When Pt2Ag5 (space group C2/m) is calculated with r2SCAN meta-GGA, the states at the Fermi level is 0.27 per eV per atom. When Ca$_4$Pt$_3$ (space group R$\bar{3}$m, no. 166) is calculated with r2SCAN meta-GGA, the states at the Fermi level is 0.35 per eV per atom.